Calculated properties

| Compound | Method | Carbon-nitrogen distance in the activated complex (bond being broken) [angstrom] | abs(ν<sub>imag</sub>) at the TS, rigid slab [cm-1] | Transition-state net Bader charge of the adsorbate [e] | ZPE correction to E<sub>a</sub>,fwd [eV] |
|---|---|---|---|---|---|
| *CH<sub>3</sub>N → *CH<sub>3</sub> + *N over Pt(111) | rev-vdW-DF2 | 1.94 | 519 | -0.40 | -0.10 |